First-principles data

* indium gallium aluminum oxide InGaAl2O6 in R3, neutral vacancy on the O sublattice (V_O) (4-fold site), 40-atom supercell, referenced to the pure elements: PW91 (remark: doubtful: it includes the strain energy of another functional's geometry) formation energy 4.43 eV